Simulation summary

1. Hf2Ta2SSe7 (P3m1): r²SCAN+D3(BJ) electronic DOS in a window of about ±0.4 eV centered on the Fermi energy 0.343 states/eV per atom
2. Ti2NbCo6Ni3 (R3m), -1% biaxial strain in the (11-20) plane: HSE06 hybrid DFT (remark: doubtful: the average over energy may be far from the value at the Fermi level itself, and can even change the other way) electronic DOS in a window of about ±0.4 eV centered on the Fermi energy 0.481 states/eV per atom
3. Ge3Sn8C (P3m1), under biaxial strain of +3% in the (0001) plane, other dimensions fixed: HSE06 hybrid DFT electronic DOS in a window of about ±0.4 eV centered on the Fermi energy 0.106 states/eV per atom
4. CuGeO3 (P21/c): vdW-DF2 electronic DOS in a window of about ±0.4 eV centered on the Fermi energy 0.453 states/eV per atom
5. Nb3MoSe2Te6 (P3m1), -1.5% uniaxial strain along [1-100], other dimensions held: rev-vdW-DF2 electronic DOS in a window of about ±0.4 eV centered on the Fermi energy 0.691 states/eV per atom, elastic strain energy 2.019 meV per atom, tension-positive uniaxial stress -1.482 GPa
6. Ta3WTi2C6 (P-3m1), +0.5% uniaxial strain along [11-20]: DFT (PBEsol) electronic DOS in a window of about ±0.4 eV centered on the Fermi energy 0.326 states/eV per atom, elastic strain energy 0.434 meV per atom, tension-positive uniaxial stress 2.461 GPa
7. SnPTe3 (P21/m): BEEF-vdW electronic DOS in a window of about ±0.4 eV centered on the Fermi energy 0.379 states/eV per atom
8. Rh3Ni3Ru2Al8 (P4/mmm), P4/mmm site ordering, fraction of unlike pairs = 50%: HSE03+SOC electronic DOS in a window of about ±0.4 eV centered on the Fermi energy 0.264 states/eV per atom
9. CaCu2O3 (Pmmn), ε_[100] = -1.5%, uniaxial: SG4 electronic DOS in a window of about ±0.4 eV centered on the Fermi energy 0.288 states/eV per atom, elastic strain energy 1.414 meV per atom, tension-positive uniaxial stress -2.151 GPa
10. NiO (Pca21), on the lattice of SnO: rev-vdW-DF2 electronic DOS in a window of about ±0.4 eV centered on the Fermi energy 0.997 states/eV per atom
11. C18H12CuS12 (P-1), (010) biaxial strain, ε = +0.75%: r²SCAN+rVV10 electronic DOS in a window of about ±0.4 eV centered on the Fermi energy 0.134 states/eV per atom, elastic strain energy 0.158 meV per atom, average in-plane stress (tensile positive) 0.275 GPa
12. ScB12 (Fm-3m), at 4.5 GPa: WC electronic DOS in a window of about ±0.4 eV centered on the Fermi energy 0.079 states/eV per atom
13. Fe2Pd8Co (C2/m): DFT (PBEsol) electronic DOS in a window of about ±0.4 eV centered on the Fermi energy 1.012 states/eV per atom, spin polarisation near the Fermi level -51.65 %, maximum local spin moment 3.134 Bohr magnetons
14. Ti8CoPd3 (P4/mmm): r2SCAN meta-GGA electronic DOS in a window of about ±0.4 eV centered on the Fermi energy 0.686 states/eV per atom, spin polarisation near the Fermi level 2.53 %, maximum local spin moment 1.194 Bohr magnetons
15. BiInSb2Te6 (C2), Imm2 site ordering, fraction of unlike pairs = 42%: TM electronic DOS in a window of about ±0.4 eV centered on the Fermi energy 0.443 states/eV per atom
16. GeSn11 (P31m): DFT-LDA electronic DOS in a window of about ±0.4 eV centered on the Fermi energy 0.107 states/eV per atom
17. Ti6W5Al (Immm), ε_[100] = +1.5%, uniaxial: r2SCAN meta-GGA electronic DOS in a window of about ±0.4 eV centered on the Fermi energy 1.063 states/eV per atom, elastic strain energy 1.842 meV per atom, tension-positive uniaxial stress 2.701 GPa
18. TaNb2Mo2W6 (Cm): HSE06 hybrid DFT electronic DOS in a window of about ±0.4 eV centered on the Fermi energy 0.358 states/eV per atom
19. Ru2In3Pb (Pmmm): DFT (PBEsol) electronic DOS in a window of about ±0.4 eV centered on the Fermi energy 0.592 states/eV per atom, E − E(Fmmm ordering) 0.441 meV per atom
20. W2Pt2S6TeSe (Cm): DFT (PBEsol) electronic DOS in a window of about ±0.4 eV centered on the Fermi energy 0.355 states/eV per atom
21. MnPtSe3S (Pm), ++− spin pattern: optB86b-vdW electronic DOS in a window of about ±0.4 eV centered on the Fermi energy 0.448 states/eV per atom, spin polarisation near the Fermi level -14.00 %, maximum local spin moment 2.766 Bohr magnetons, energy relative to the solution from a ferromagnetic initial guess -13.54 meV per Mn atom
22. Hf4Co2NiPt (Pmm2): r2SCAN meta-GGA electronic DOS in a window of about ±0.4 eV centered on the Fermi energy 0.682 states/eV per atom
23. CrNbCN (P4/mmm): AM05 electronic DOS in a window of about ±0.4 eV centered on the Fermi energy 0.402 states/eV per atom, maximum local spin moment 2.011 Bohr magnetons
24. Nb4MoSi3C8 (P3m1), (0001) biaxial strain, ε = +1.6%: DFT (PBEsol) (remark: doubtful: the average over energy may be far from the value at the Fermi level itself, and can even change the other way) electronic DOS in a window of about ±0.4 eV centered on the Fermi energy 0.461 states/eV per atom